First-principles data

crystal  symmetry  system  functional  remark  result
Zr2Pd2Ag2InAl  P-4m2  neutral Al-on-In antisite, 32-atom cell, from the pure elements  rev-vdW-DF2  doubtful: it includes the strain energy of another functional's geometry  energy of formation -0.28 eV
Ag2GaBO4  I-4  Ni substituting for Ag (site 2 of 2), 25% Ni  LDA  -  net spin magnetic moment per cell 1.052 μ_B; maximum local spin moment 0.971 μ_B